Within r2SCAN+rVV10, the removal of one surface atom as SiH4(g) on Si(111), with one H on each top Si atom, after adsorbing 6.9 H per nm² (1.15 nm² cell) (remark: not checked against measurements; a rebuilt layer, which a real surface needn't reach; an upper bound) is found to have a removal energy (at the easiest site found, with any ligands taken from the surface) of 1.34 eV.